Computed values

tetragonal FeIn3 (space group P4_2/mnm, #136)
functional: PBEsol
elastic stiffness coefficient c33: 117.5 GPa
elastic stiffness coefficient c44: 63.39 GPa
Poisson's ratio (Hill): 0.260
longitudinal sound velocity vl (polycrystalline): 4.372 km s⁻¹
S-wave velocity of the polycrystalline material: 2.491 km s⁻¹
θD from the mean sound velocity: 301.7 K

tetragonal ordered Sn0.5Ge0.5O2 (space group I-4m2, #119)
functional: r2SCAN
elastic stiffness coefficient c33: 248.3 GPa
elastic stiffness coefficient c44: 61.76 GPa
Poisson's ratio (Hill): 0.328
longitudinal sound velocity vl (polycrystalline): 6.782 km s⁻¹
S-wave velocity of the polycrystalline material: 3.431 km s⁻¹
θD from the mean sound velocity: 500.3 K

rhombohedral CuGdO2 (space group R-3m, #166)
functional: r2SCAN
elastic stiffness coefficient c33: 262.9 GPa
elastic stiffness coefficient c44: 10.63 GPa
max. atomic spin moment ms: 6.741 Bohr magnetons
Poisson's ratio (Hill): 0.387

tetragonal HfSiV (space group P4/nmm, #129)
functional: PBEsol
elastic stiffness coefficient c33: 355.3 GPa
elastic stiffness coefficient c44: 115.1 GPa
Poisson's ratio (Hill): 0.335

tetragonal CSe2 (space group P4_2/mnm, #136)
functional: optB86b-vdW
elastic stiffness coefficient c33: 8.53 GPa
elastic stiffness coefficient c44: 3.14 GPa
Poisson's ratio (Hill): 0.350

KNiO6I (space group P312)
functional: PBEsol
elastic stiffness coefficient c33: 55.20 GPa
elastic stiffness coefficient c44: 15.76 GPa
Poisson's ratio (Hill): 0.279
longitudinal sound velocity vl (polycrystalline): 4.910 km s⁻¹
S-wave velocity of the polycrystalline material: 2.719 km s⁻¹
θD from the mean sound velocity: 370.9 K

tetragonal GaPt6Ta (space group P4/mmm, #123)
functional: r2SCAN
elastic stiffness coefficient c33: 345.9 GPa
elastic stiffness coefficient c44: 105.3 GPa
Poisson's ratio (Hill): 0.334
longitudinal sound velocity vl (polycrystalline): 4.436 km s⁻¹
S-wave velocity of the polycrystalline material: 2.216 km s⁻¹
θD from the mean sound velocity: 297.9 K

rhombohedral La4Zn3 (space group R-3, #148)
functional: PBEsol
elastic stiffness coefficient c33: 79.80 GPa
elastic stiffness coefficient c44: 13.93 GPa
Poisson's ratio (Hill): 0.345
longitudinal sound velocity vl (polycrystalline): 3.139 km s⁻¹
S-wave velocity of the polycrystalline material: 1.528 km s⁻¹
θD from the mean sound velocity: 172.8 K

Al2BP2As (space group I-4m2)
functional: r2SCAN
elastic stiffness coefficient c33: 195.9 GPa
elastic stiffness coefficient c44: 70.07 GPa
Poisson's ratio (Hill): 0.246
HV (empirical estimate): 9.255 GPa
longitudinal sound velocity vl (polycrystalline): 7.675 km s⁻¹
S-wave velocity of the polycrystalline material: 4.455 km s⁻¹

tetragonal Fe2MnNb3 (space group P4/mmm, #123)
functional: PBEsol
elastic stiffness coefficient c33: 329.3 GPa
elastic stiffness coefficient c44: 61.06 GPa
Poisson's ratio (Hill): 0.357
longitudinal sound velocity vl (polycrystalline): 6.012 km s⁻¹
S-wave velocity of the polycrystalline material: 2.834 km s⁻¹
θD from the mean sound velocity: 394.6 K

tetragonal NTiW (space group P4/nmm, #129)
functional: r2SCAN
elastic stiffness coefficient c33: 531.1 GPa
elastic stiffness coefficient c44: 124.1 GPa
Poisson's ratio (Hill): 0.285
longitudinal sound velocity vl (polycrystalline): 6.286 km s⁻¹
S-wave velocity of the polycrystalline material: 3.447 km s⁻¹
θD from the mean sound velocity: 500.5 K

hexagonal GeLaZn (space group P6_3/mmc, #194)
functional: PBEsol
elastic stiffness coefficient c33: 113.8 GPa
elastic stiffness coefficient c44: 59.44 GPa
Poisson's ratio (Hill): 0.209
longitudinal sound velocity vl (polycrystalline): 4.772 km s⁻¹
S-wave velocity of the polycrystalline material: 2.894 km s⁻¹
θD from the mean sound velocity: 338.1 K